DFT results

## Na3FeSiO4(BO3) in P21/m
r²SCAN+U results
E_form: -2.27 eV atom⁻¹

## InS in R3m
r²SCAN+rVV10 results
B_0: 31 GPa

## K₂ThO₃ in #12
r2SCAN meta-GGA results
3p orbital population per K atom (occupied states): 6.0
K 3p-band center vs. VBM (occupied states): -12.25 eV
6d orbital population per Th atom (occupied states): 1.5
Th 6d-band center vs. VBM (occupied states): -1.77 eV
5f orbital population per Th atom (occupied states): 0.7
Th 5f-band center vs. VBM (occupied states): -0.75 eV

## Pr3Ni4Ge4 in Immm
r2SCAN meta-GGA results
remark: 4f levels left out
computed electronic band gap: 0.00 eV